[r2SCAN-L] Ti2GaN (space group P63/mmc): electronic density of states near the Fermi level (within about 0.2 eV) = 0.422 states/eV per atom
[hybrid DFT (HSE06)] AuGeP2 (space group I-42d, #122), on the lattice of CuGeP2: electronic density of states near the Fermi level (within about 0.2 eV) = 0.420 states/eV per atom